formula & space group & case & method & remark & CBM effective mass [mₑ] \\
\hline
Ge5SiN8 & I-4 & - & r2SCAN+D3(BJ) & - & 0.26 \\
Ge₃Hf₃N₈ & R3 & - & vdW-DF2 & - & 0.32 \\
Y₂O₃ & P2₁/m & under biaxial strain of +0.75% in the (010) plane & LDA & - & 0.96 \\
spinel CdAl₂O₄ & - & - & PBEsol & - & 0.30 \\
Cd₅S₃Se₂ & R3m & - & PBEsol & - & 0.08 \\
GeSiO₄ & P6₃mc & - & r2SCAN+rVV10 & - & 0.51 \\
Sc₂InAlN₄ & Cm & under 2.5 GPa & RPBE & - & 0.53 \\
Al₆P₅As & C222 & - & PBEsol & - & 0.31 \\
rock salt NaBr & Fm-3m & - & rSCAN & - & 0.32 \\
CsKCl2 & Cmcm & - & SCAN & - & 0.46 \\
TiSn₃S₈ & - & two-dimensional (2D) nanosheet & rSCAN & - & 0.46 \\
Na2ZnSiO4 & C2221 & - & r²SCAN & - & 0.44 \\
CdGeO₃ & R-3c & under biaxial strain of -1% in the (0001) plane & WC & - & 0.18 \\
CdV₂O₆ & C2/m & - & SCAN & doubtful & 3.89 \\
ZrGeSi₂O₈ & I-4 & under biaxial strain of +1.5% in the (001) plane & PBEsol & - & 0.41 \\
MgSn₅O₆ & Cm & +1.6% [010] uniaxial strain & r²SCAN & doubtful & 0.38 \\